Calculated properties

* monoclinic Ga<sub>2</sub>O<sub>3</sub> (β phase, C2/m) with a substitutional Ta density of 6.3×10²⁰/cm³ (1.67% of the Ga lattice sites), neutral dopant in a periodic supercell, site coordinated by 6 O, undoped r2SCAN lattice parameters, without SOC: LAK on r2SCAN geometries (remark: not checked against measurements) magnetic moment per dopant 0.99 μB, magnetic moment on Ta 0.72 μB, magnetic moment on Ta's neighbors 0.01 μB
* hydroxyl-covered monoclinic HfO<sub>2</sub>(-111) with OH densities of 2.3 nm⁻² (terminal) and 2.3 nm⁻² (bridging), surface Hf atom (bonded to 6 O, and to N of the adsorbate; 1.8 Å below the adsorbate-free surface's top heavy atom) beside the adsorbed product of the step O-Hf(C5H5)(NMe2)2* + H2O → O-Hf(C5H5)(NMe2)(OH)* + HNMe2 (earlier: HfCp(NMe2)3 binds at O-H and loses NMe2 as HNMe2), at a coverage of 0.76/nm²: r2SCAN on r2SCAN+rVV10 geometries (remark: the product may have lower forms) Bader charge of Hf (ground state) 2.65 e, Bader charge of Hf (with the core hole, counting its charge) 2.77 e
* the reaction CH3CH(CH3)N* → CH3C(CH3)N* + H* on Al/Ni-terminated NiAl(110): harmonic transition-state theory on r2SCAN+rVV10//rev-vdW-DF2 (remark: the same calculation in rev-vdW-DF2 missed its lab check on barriers) log10 of the forward rate constant in s⁻¹ (200 °C) 5.9, log10 of the forward rate constant in s⁻¹ (300 °C) 7.1, log10 of the forward rate constant in s⁻¹ (400 °C) 8.0, log10 of the backward rate constant in s⁻¹ (300 °C, per site at unit coverages) 7.0
* wurtzite Al0.67Sc0.33N with B on 8.33% of the cation sites, (0001) film at +3% biaxial strain, one quasi-random Al28Sc16B4N48 cell, single domain: GGA-PBEsol (remark: not checked against measurements) piezoelectric constant e31 -0.77 C/m², piezoelectric constant e15 -0.09 C/m², piezoelectric constant e31,f of a clamped film -5.07 C/m²